Simulation summary

vdW-DF2 gives TiMoS4 (space group P-6m2) a V/N of 20.6 Å^3/atom.
RPBE+D3 gives orthorhombic InBi (indium bismuthide) (space group No. 59) (-3% biaxial strain parallel to (001), zero out-of-plane strain) a DOS at the Fermi level of 0.418 states/eV per atom.
r²SCAN gives Hf5NbC6 (space group C2/m) (+1.2% biaxial strain in the (001) plane) a V/N of 12.4 Å^3/atom.
PW91 predicts that a 2D sheet of Mg2PbBr6 has an ionization energy of 6.93 eV.
WC predicts that trigonal YLuAl2O6 (space group No. 164) has a calculated electronic band gap of 3.49 eV.
PET-OMat-S (machine-learned potential) gives PbSn4S5 (space group I4/mmm) a V/N of 25.4 Å^3/atom.
PBE+U predicts that tetragonal EuIr4B4 (space group No. 86) has a ΔEf of -0.47 eV atom⁻¹.
PET-OMat-S (machine-learned potential) predicts that tetragonal PtNi2 (space group No. 139) has a softest optical mode frequency at q = 0 (negative if unstable) of 133.5 1/cm.
TPSS gives tetragonal ordered Zr0.5Hf0.5O2 (space group No. 115) a calculated electronic band gap of 4.41 eV.
GGA-PBE gives CoAgCu3 (space group Imm2) (-1.5% uniaxial strain along [010]) a V/N of 13.0 Å^3/atom.
GGA-PBE predicts that a 2D sheet of SnMoSe3S (remark: doubtful) has a work function Φ of 5.56 eV.
MACE-MPA-0 (machine-learned potential) gives tetragonal Th2Cu (space group No. 140) a ΔEf of -0.10 eV atom⁻¹.
MACE-MPA-0 (machine-learned potential) gives rhombohedral FePt2Ni4 (space group No. 166) a ΔEf of 0.00 eV atom⁻¹.
PBE+D3(BJ) gives SnGeS2Se2 (space group Pm) (+0.8% uniaxial strain along [001]) a unit-cell parameter a of 5.852 angstrom, a b of 3.627 angstrom, a c lattice constant of 6.359 angstrom, a calculated density of 5.086 g/cc, a mean NN distance of 2.534 angstrom and a shortest Se–neighbor distance in the first coordination shell of 2.564 angstrom.
r²SCAN predicts that tetragonal BaCu2Se2 (space group No. 139) has a single-crystal elastic constant C33 of 99.54 GPa, a single-crystal elastic constant C44 of 17.17 GPa, a Poisson's ratio from the Hill-averaged bulk and shear moduli of 0.333, a longitudinal sound velocity vl (polycrystalline) of 3.783 km/s, an aggregate shear-wave velocity VS of 1.894 km/s and a Debye temperature ΘD from the average sound velocity of 226.7 K.
GGA-PBEsol gives orthorhombic HfVRe (space group No. 74) a V/N of 16.3 Å^3/atom.
RPBE gives orthorhombic ZrWS2 (space group No. 25) (remark: doubtful: it includes the strain energy of another functional's geometry) a ΔEf of -0.60 eV atom⁻¹.
GGA-PBE gives monoclinic Ga2AlN3 (space group No. 8) (under biaxial strain of -4.5% in the (100) plane) a V/N of 10.7 Å^3/atom.
r²SCAN predicts that monoclinic SnSi2Ge3 (space group No. 9) (under biaxial strain of -0.75% in the (001) plane) has a unit-cell parameter a of 6.954 angstrom, a b of 12.07 angstrom, a c lattice constant of 7.009 angstrom, a calculated density of 4.693 g/cc, a mean NN distance of 2.421 angstrom and a shortest Sn–neighbor distance in the first coordination shell of 2.599 angstrom.
DFT-LDA predicts that triclinic ReSSe (space group No. 2) (under biaxial strain of +2% in the (001) plane) (remark: doubtful) has an average electron effective mass of 0.68 m0.
LDA (VWN) predicts that L10 MnGa (space group No. 123) has a near-Fermi-level density of states (DOS, window half-width ≈ 0.2 eV) of 0.514 states/eV per atom, an average electron speed at the Fermi level of 4.736 10⁵ m/s, a DOS spin polarization near EF of -28.77 % and a max. atomic spin moment ms of 2.426 μB.
GGA-PBE predicts that alpha-lithium aluminum oxide (+0.8% axial strain in the [1-100] direction) (remark: without LO-TO splitting) has a top zone-centre optical mode of 700 1/cm.
GGA-PBEsol gives monoclinic Sn3Sb2Te6 (space group No. 12) (under biaxial strain of +0.5% in the (010) plane) a unit-cell parameter a of 13.79 angstrom, a b of 6.167 angstrom, a c lattice constant of 8.671 angstrom, a calculated density of 6.454 g/cc, a mean NN distance of 3.048 angstrom and a shortest Te–neighbor distance in the first coordination shell of 3.002 angstrom.
GGA-PBE predicts that cubic VGe3 (space group No. 223) (remark: doubtful: it includes the strain energy of another functional's geometry) has a ΔEf of 0.22 eV atom⁻¹.